DFT results

r²SCAN predicts that AgPd2Se4 in No. 227 has a density of electronic states g(E) within roughly 0.4 eV on either side of the Fermi level of 0.495 states/eV per atom.